Computed values

Crystal  Symmetry  Case  Theory  Result
Be2Nb2O7  P-1  -  DFT-HSE06  formation energy -2.75 eV atom⁻¹
CdZnSi2As4  I-4, tetragonal  -  r²SCANh  magnetic moment per atom 0.00 μ_B/atom
Hf6InSb  Pm-3, cubic  (111) facet  DFT-r2SCAN  workfunction 3.61 eV
Ag3Ge5As6  I-43m, cubic  -  DFT-HSE06  theoretical band-gap energy 0.94 eV